r²SCAN+rVV10 run on amorphous Si50Ge22Ti22Ba6 oxide (remark: a learned potential made the glass) finished: mass per unit volume = 3.02 g/cm³
r²SCAN+rVV10 run on amorphous Si–C (56 at.% Si and 44 at.% C, ρ = 2.342 g/cm³) (remark: a learned potential made the glass; this method failed its lab check; its conductivities tend to be low) finished: Allen–Feldman (AF) thermal conductivity at T = 300 K = 0.922 W/(m·K), thermal diffusivity coefficient at 300 K = 0.512 mm²/s
HSE06 run on amorphous La2O3, Tl on La's site, mean over sites (remark: this method failed its lab check; a learned potential made the glass) finished: transition level ε(0/2-) measured from the VBM = 2.11 eV, transition level ε(0/2-) measured down from the CBM = 2.64 eV
r²SCAN+rVV10 run on amorphous Zn66W18Mg9Ga7 oxide (remark: a learned potential made the glass) finished: mass per unit volume = 5.78 g/cm³